| formula | case | functional | remark | result |
|---|---|---|---|---|
| BF3 precursor or reactant on a fluorinated α-Al2O3(0001) surface with 15.3 bridging fluorine atoms per nm² | intact molecule, surface coverage 0.73 nm^-2 | rev-vdW-DF2//r²SCAN+rVV10 | not checked against measurements | E_slab+ads − E_slab − E_ads,free -0.17 eV |
| adsorbed HCl on Si(110):H with every surface Si site bearing one H | intact molecule, surface coverage 0.80 nm^-2 | HSE06-D3//r²SCAN+rVV10 | not checked against measurements | E_slab+ads − E_slab − E_ads,free -0.17 eV |
| butanal adsorbed on hydroxylated monoclinic HfO2(-111), with 2.3 terminal OH and 2.3 bridging OH per nm² | intact molecule, surface coverage 0.76 nm^-2 | rev-vdW-DF2//r²SCAN+rVV10 | not checked against measurements; a bond of the surface opens | E_slab+ads − E_slab − E_ads,free -1.26 eV |
| SiMe3(OEt) adsorbed on amorphous SiO2 with 4.1 F per nm² | intact molecule, surface coverage 0.69 nm^-2 | rev-vdW-DF2//r²SCAN+rVV10 | not checked against measurements; one small patch, and a learned potential made the glass; the surface is metastable, as it has a lower form | E_slab+ads − E_slab − E_ads,free -0.55 eV |
| atomic O adsorbed on Si0.5Ge0.5(100)-(2×1), with one Cl on each dimer atom | adsorbate density 0.82 nm^-2 | r²SCAN+rVV10 | not checked against measurements; one random arrangement of the alloy; a bond of the surface opens | E_slab+ads − E_slab − E_ads,free -6.55 eV; binding energy relative to ½ O2 (negative = more stable than ½ O2) -3.71 eV |
| SiH2Cl2 on H-terminated 4H-SiC(0001), all top-layer Si dangling bonds capped by H | intact molecule, surface coverage 1.02 nm^-2 | ωB97M-V//r²SCAN+rVV10 | not checked against measurements | E_slab+ads − E_slab − E_ads,free -0.31 eV |
| Ru(EtCp)2 adsorbed on Ru(0001) | - | rev-vdW-DF2 | this method missed its lab check | chemisorption or physisorption energy (negative if bound) -1.45 eV; energy of formation from Ru(s), CH4(g) and H2(g) 12.67 eV |
| MoF6 adsorbate on a hydroxylated TiO2(001) anatase surface with a terminal OH coverage of 4.7 per nm² | intact molecule, surface coverage 0.78 nm^-2 | HSE06-D3//r²SCAN+rVV10 | not checked against measurements; the real surface's reconstruction is left out; at best metastable, as a reacted form is lower in r2SCAN+rVV10 | E_slab+ads − E_slab − E_ads,free -1.12 eV |
| H2O2 adsorbed on hydroxylated bixbyite Y2O3(111), with 3.1 bridging OH per nm² | coverage 0.52 per nm², intact | r²SCAN+rVV10 | not checked against measurements; at best metastable, as a reacted form is lower in r2SCAN+rVV10; a bond of the surface opens | E_slab+ads − E_slab − E_ads,free -1.50 eV |
| trisilylamine adsorbed on Mo(110), with half a layer of O in threefold hollows (2×1) | coverage 0.89 per nm², intact | vdW-DF2 | not checked against measurements; at best metastable, as a reacted form is lower in r2SCAN+rVV10 | E_slab+ads − E_slab − E_ads,free -0.68 eV |
| Ta(NtBu)(NEt2)3 adsorbed on β-Si3N4(0001) with 6.0 OH and 6.0 NH per nm² | intact molecule, surface coverage 0.67 nm^-2 | HSE06-D3//r²SCAN+rVV10 | not checked against measurements; the surface is metastable, as it has a lower form; at best metastable, as a reacted form is lower in r2SCAN+rVV10 | E_slab+ads − E_slab − E_ads,free -1.27 eV |